Crystal & Symmetry & System & Theory & Remark & Result & measured \\
\hline
Ru$_{2}$Ir$_{2}$Cu$_{3}$Al$_{7}$ & P4mm & ε$_{biax}$ = +2.4% in the (100) plane & PET-OMAD-S (machine-learned potential) & - & volume 13 Å³ per atom & - \\
Co8Si3Ge & Pm & -3% uniaxial strain along [010] & DFT-PBEsol & - & spin polarisation near the Fermi level -4.87 %; largest spin moment on one atom 0.273 μB; energy relative to the unstrained cell 8.983 meV/atom; uniaxial stress, positive in tension -8.877 GPa & - \\
PdAu6CoIn2 & P3m1 & - & AM05 & not the ground state; doubtful: it includes the strain energy of another functional's geometry & formation energy 0.2 eV per atom & - \\
CaCl$_{2}$ & Pnnm & at the lattice parameters of CaBr$_{2}$ & DFT-PBEsol & - & static dielectric constant 10 & unstrained CaCl2 (deformed rutile, Pnnm): static permittivity 10.5 \\
Pt$_{3}$Pd$_{5}$Si$_{8}$ & Pm & sheared by +2.4% between the [001] and [010] axes & DFT-PBEsol & - & density of states within about 0.4 eV of the Fermi level 0.255 states/eV per atom; energy relative to the unstrained cell 2.311 meV/atom; shear stress 2.110 GPa & - \\
YSc2AlN4 & C2 & -0.75% biaxial strain in the (100) plane & DFT-PBEsol & - & volume 11 Å³ per atom & - \\
WZrS$_{4}$ & P-6m2 & at the lattice parameters of WMoS$_{4}$ & DFT (LDA) & doubtful & density of states within about 0.2 eV of the Fermi level 0.236 states/eV per atom & - \\
tetradymite-type Sb$_{2}$SeTe$_{2}$ & - & +2.25% biaxial strain parallel to (0001), zero out-of-plane strain & PBE+D3(BJ) & - & mean distance to the nearest neighbour 3.015 Å; shortest distance from Sb to its first shell of neighbours 3.012 Å; longest distance from Sb to its first shell of neighbours 3.026 Å & - \\